Simulation summary

- hydroxylated m-ZrO<sub>2</sub>(-111) with 4.5 bridging OH/nm², MoO2Cl2 adsorbed on a full inhibitor layer of butanal (bound by butanal + H* → C4H9O*; 3.0 per nm²), less one molecule per cell,, supercell area 1.33 nm², p<sub>gas</sub> = 10 Pa: transition-state theory on r2SCAN+rVV10 (remark: not checked against measurements; with estimated vibrations) log10 of the equilibrium fractional coverage by the intact molecule, ignoring reactions (400 °C) 0.0
- C-type dysprosium oxide, substitutional germanium on the dysprosium site, 8a site, CN = 6 (O), d_avg = 2.28 Å: G₀W₀@r2SCAN + r2SCAN relaxation energies (remark: the host's gap may be too narrow; not converged with the cell's size; not checked against measurements; 4f levels left out) transition level above valence band (+1/-1) 3.78 eV
- aqueous oxidation of the Ge-Ge bond of Ge(GeH3)(SiH3)(OH)-GeH3 (a cluster model of SiGe) by HO2⁻, 3 extra explicit waters, c(etchant) = 1 mol/L, oxidation in one step: ωB97M-V/C-PCM//B3LYP-D4 (remark: this method missed its lab check; ωB97M-V's barriers for Ge and SiGe are far above those from measured etch rates) Gibbs energy barrier at 25 °C (largest rise from the reactants or any minimum reached first) 70.0 kJ/mol, log10 of the Eyring rate per bond in s⁻¹ (25 °C, 1 mol/L of etchant) 0.5
- wurtzite GaN in P63mc, Al on Ga's site next to interstitial N, charge 0, spin 1/2, about C1 symmetry, nucleus: Ga with 4 N at 1.91 to 1.95 Å, 5.38 Å from the atom with the most spin: HSE06 (remark: the isotropic part lacks core polarization) principal ⁶⁹Ga hyperfine value (smallest in size) 6.86 MHz, principal ⁶⁹Ga hyperfine value (middle in size) 7.09 MHz, principal ⁶⁹Ga hyperfine value (largest in size) 9.92 MHz
- amorphous indium-zinc oxide (1:2 In:Zn), In atom (with a share of the trapped electrons; neighbours O at 2.08, 2.13, 2.20 and 2.26 Å; nearest metal In at 2.82 Å; 4.81 Å from the defect) at an O vacancy holding one H (charge -1; as H on metal; the missing O was bonded to 1 In and 2 Zn; nearest metals Zn at 1.8 Å, Zn at 2.0 Å, In at 2.2 Å, In at 3.2 Å and Zn at 3.3 Å): r²SCAN (remark: not checked against measurements; a learned potential made the glass; it may ionize in a larger cell; metals trap two of the electrons, and in HSE06 such forms are almost never as stable as charge +1; without the cell's charged background, about 0.2 eV higher per unit of positive charge; with the core hole its sign may differ) initial-state In 1s binding-energy shift (relative to its element's mean in the defect-free film) 0.22 eV, initial-state In 1s binding-energy shift (relative to the same atom without the defect) 0.20 eV
- bare Si(100), with buckled dimers (p(2×2)), reaction MgCp2 → Mg(C5H5)* + C5H5* (dissociative adsorption), 1.18 nm² cell: r2SCAN+rVV10 (remark: this method missed its lab check on barriers) activation barrier (from an intermediate) 0.69 eV, transition-state energy (relative to the separated reactants) -1.05 eV, reverse barrier (from an intermediate) 0.66 eV
- dissociative attachment process e + RuO<sub>2</sub>I<sub>2</sub> → O + RuOI<sub>2</sub>⁻ in the gas phase: CCSD(T)//ωB97X-D3(BJ) (remark: not checked against measurements; a large triples correction) thermochemical threshold energy at 0 K 1.23 eV
- amorphous phase of In-Ga-Zn-O with 2:2:1 cation stoichiometry, O atom (bonded to 2 In, 1 Ga and 1 Zn at 1.88 to 2.25 Å), defect-free, melt-quenched sample 2: r2SCAN with semicore states (remark: such values missed their lab check; a learned potential made the glass) quadrupole coupling C_Q of ¹⁷O 1.59 MHz